Calculated properties

| Compound | Symmetry | Method | Result |
|---|---|---|---|
| Cu2MgSiTe4 | I-42m | HSEsol | static dielectric constant 9.6 |
| orthorhombic copper zinc silicon sulfide | - | DFT (LDA) | 58.4 nm reflectivity calculated with time-dependent DFT 9.4 %; 30.4 nm reflectivity calculated with time-dependent DFT 0.27 %; 1/α at 58.4 nm (TDDFT) 15.5 nm; 1/α at 30.4 nm (TDDFT) 52.1 nm |
| Rb2GeS3 | C2/m | DFT-r2SCAN | ρ_calc 3.03 g/cm^3; decomposition energy (negative if stable) -29 meV atom⁻¹; E_coh 3.49 eV per atom |
| NbV2B4 | Immm | DFT-r2SCAN | compression modulus 291 GPa |